Calculated properties

| formula | space group | case | theory | remark | result |
|---|---|---|---|---|---|
| solid Hf(C7H7)(C5H5) (C7H7 has SMILES C1=CC=C[CH-]C=C1) | - | molecular crystal, space group Pnma, 4 formula units per primitive cell, hypothetical packing copied from the Zr analogue | rev-vdW-DF2 | this method missed its lab check on differences between like compounds; this functional's sublimation energies depend on the pseudopotentials | static sublimation energy (no vibrations) 108.5 kJ/mol; sublimation enthalpy at 298 K 102.4 kJ/mol; energy to separate the crystal into unrelaxed molecules 109.8 kJ/mol; energy change of a free molecule on relaxing from its shape in the crystal -1.3 kJ/mol |
| 3C-SiC | F-43m | Ge on Si's site, neutral, 1e20 defects/cm³ | HSE06 (partly with r2SCAN force constants) + T-matrix and Boltzmann transport | the same calculation in r2SCAN missed its lab check; may not be converged in the phonon mesh | lattice thermal conductivity at 300 K (with only the defect's mass change) 278 W/(m K); lattice thermal conductivity at 300 K (with only the defect's force-constant change) 512 W/(m K) |
| dissociative electron capture by Ge(SH) in the gas phase to form Ge⁻ and SH | - | - | B2GP-PLYP-D3(BJ)//ωB97X-D3(BJ) | not checked against measurements | thermochemical threshold energy at 0 K 2.16 eV |
| a-Ga2O3 | - | Ga atom (bonded to 5 O; 3.43 Å from the defect) at an O vacancy (charge 0; the missing O was bonded to 3 Ga; nearest metals Ga at 1.3 Å, Ga at 1.8 Å, Ga at 1.9 Å, Ga at 3.2 Å and Ga at 3.4 Å) | HSE06 on r2SCAN geometries | such values missed their lab check; a learned potential made the glass; includes a lasting rearrangement of the glass | quadrupole coupling C_Q of ⁷¹Ga -16.0 MHz |
| amorphous Ga-Zn oxide (Ga:Zn = 1:1) | - | Zn atom (bonded to 4 O; 2.94 Å from the defect) at interstitial H (charge +1; as a hydroxyl; nearest metals Zn at 2.4 Å, Zn at 2.4 Å, Zn at 2.5 Å, Ga at 2.6 Å and Ga at 2.7 Å) | r2SCAN | not checked against measurements; a learned potential made the glass; includes a lasting rearrangement of the glass; without the cell's charged background, about 0.2 eV higher per unit of positive charge; with the core hole its sign may differ | initial-state Zn 1s binding-energy shift (relative to its element's mean in the defect-free film) 0.00 eV; initial-state Zn 1s binding-energy shift (relative to the same atom without the defect) -0.04 eV |
| the gas-phase ion-pair formation e⁻ + TiH2 → TiH⁺ + H⁻ + e⁻ | - | - | PBE0-D3(BJ)//ωB97X-D3(BJ) | not checked against measurements | thermochemical threshold energy at 0 K 8.66 eV |
| MgO | No. 225 | cleavage along the (210) plane | r2SCAN | this method missed its lab check; leaves out plastic flow and lattice trapping | Griffith mode-I fracture toughness (lowest over the crack front's directions) 1.03 MPa m^0.5; Griffith mode-I fracture toughness (highest over the crack front's directions) 1.05 MPa m^0.5 |
| fcc Rh(100) under a thin melt-quenched Ti layer | - | layer of 26 atoms per nm², mean of 2 samples, 116 Å² surface cell | r2SCAN | a learned potential made the layer; the samples are probably one ordered structure | mean Rh-Ti bond length between added atoms and the substrate 2.69 Å |
| pair of neutral Si and Tc atoms in vacuum | - | ΔE = E_pair − ΣE_atom, lowest electronic state identified | scalar-relativistic r2SCAN | not checked against measurements | interaction energy (0.2 Å apart) 10929.9 eV; interaction energy (0.25 Å apart) 6693.8 eV; interaction energy (0.3 Å apart) 4379.6 eV; interaction energy (0.35 Å apart) 3036.5 eV; interaction energy (0.4 Å apart) 2183.7 eV; interaction energy (0.45 Å apart) 1568.7 eV |
| oxygen vacancy in low-density amorphous InGaZnO4 (5.53 g/cm³) | - | E_F at CBM, ½O2 as reference state, 168-atom structure no. 7 | DD-PBE0 | a learned potential made the glass; not checked against measurements | lowest formation energy plus long-range migration barrier (charge +2) 5.03 eV |
| Mg-doped m-Hf0.5Zr0.5O2 (P21/c), 6.25 cat% Mg, with 3.12% compensating O vacancies | - | in-plane cell vectors of the polar phase's (001) plane scaled by +2% biaxial strain, own orientation of lowest energy, one special quasi-random Hf15Zr15Mg2O62 cell | LDA | not checked against measurements | mean static permittivity (at fixed strain) 17.6; static permittivity normal to the film (at fixed strain, with its long axis in the film's plane and its twofold axis in the film's plane) 19.3; mean optical permittivity 4.97; lowest principal static permittivity (at fixed strain) 15.4; middle principal static permittivity (at fixed strain) 18.1; highest principal static permittivity (at fixed strain) 19.3 |
| bare Cu(111) | - | Mo atom (bonded to 6 F) of intact adsorbed MoF6, coverage 1.14 per nm² | r2SCAN on r2SCAN+rVV10 geometries | - | Bader charge of Mo (ground state) 2.82 e; Bader charge of Mo (with the core hole, counting its charge) 2.43 e; local spin moment of Mo (ground state) -0.93 μB; local spin moment of Mo (with the core hole) -2.04 μB; adsorbate's gain of Bader electrons with the core hole (which overstates the charge transfer) 1.30 |